DFT results

low-density a-InGaZnO$_4$ (ρ = 4.75 g/cm³), 12 non-hydroxyl O atoms (those within 4 Å of the defect) at interstitial H (charge -1; as a hydroxyl; nearest metals In at 2.7 Å, In at 2.8 Å, In at 2.8 Å, Ga at 2.8 Å and Ga at 2.9 Å) by DFT (r2SCAN) (remark: not checked against measurements; a learned potential made the glass; it may ionize in a larger cell; metals trap two of the electrons, and in HSE06 such forms are almost never as stable as charge +1; includes a lasting rearrangement of the glass; without the cell's charged background, about 0.2 eV higher per unit of positive charge) -> average defect-induced change in the initial-state O 1s binding energy of the same atoms 0.04 eV
amorphous oxide with a metal composition of In:Ga:Zn = 1:1:2, 11 O atoms (those within 4 Å of the defect) at an O vacancy (charge +2; the missing O was bonded to 1 In and 3 Zn; nearest metals In at 2.1 Å, Zn at 2.3 Å, Zn at 2.5 Å, Zn at 2.8 Å and Ga at 3.4 Å) by DFT (r2SCAN) (remark: not checked against measurements; a learned potential made the glass; without the cell's charged background, about 0.2 eV higher per unit of positive charge) -> average defect-induced change in the initial-state O 1s binding energy of the same atoms 0.18 eV